Computed values

Calculations on Ru2KP2 (I4/mmm) with r2SCAN+rVV10 yield a formation enthalpy of -0.71 eV atom⁻¹. With r²SCAN, we obtain for InLaO (P4/nmm) a theoretical density of 6.25 g/cm3, an energy above the convex hull of competing phases of 29 meV per atom, an energy of cohesion of 5.34 eV atom⁻¹ and a DOS(EF) of 0.48 per eV per atom. With HSE, we obtain for WMg3N4 (Pmn2_1) a theoretical minimum vertical gap between the valence and conduction bands of 5.02 eV, a theoretical density of 5.07 g/cm3 and an energy above the convex hull of competing phases of -106 meV per atom. With r2SCAN+rVV10, averaged at 300 K, we obtain for AlNdSrO4 (I4mm) a direction-averaged hole mass of 1.37 m_0. With HSE, we obtain for GaKSb4 (Pnma) a formation enthalpy of -0.30 eV atom⁻¹. Calculations on a (101)-oriented CoMo11Si24 surface (P1) with r²SCAN (remark: may be polar) yield a surface energy of 1.83 J/m2. Calculations on BaV4O9 (P2/c) with HSE yield a theoretical minimum vertical gap between the valence and conduction bands of 2.73 eV, a theoretical density of 4.75 g/cm3 and an energy above the convex hull of competing phases of 21 meV per atom. With r²SCAN, we obtain for CuCo8Hf3 (Cmcm) a formation enthalpy of -0.23 eV atom⁻¹. With r²SCAN, we obtain for GaNi3Mn (C2/c) a formation enthalpy of -0.28 eV atom⁻¹. With r2SCANh, we obtain for Sr24Sb7B8O24As (P-3m1) a theoretical bandgap energy of 3.07 eV. With r²SCAN, we obtain for Bi3Sr4 (I-43d) a net magnetic moment μ of 0.00 μB per atom. With rev-vdW-DF2, we obtain for Y8C3N (R-3m) a theoretical density of 4.79 g/cm3. Calculations on the (103) facet of Ta2Si (ditantalum silicide) (I4/mcm) with r²SCAN yield a surface energy of 2.88 J/m2. Calculations on a (11-1)-oriented Sn2Li2S3 surface (C2/c) with r2SCAN+rVV10 yield a surface energy of 0.34 J/m2. Calculations on Cu4BaS4 (P-3m1) with r2SCANh yield a formation enthalpy of -0.65 eV atom⁻¹. Calculations on BaBeAsO4F (Cc) with r2SCAN+rVV10 yield a theoretical density of 4.82 g/cm3, an energy above the convex hull of competing phases of -36 meV per atom and an energy of cohesion of 5.36 eV atom⁻¹.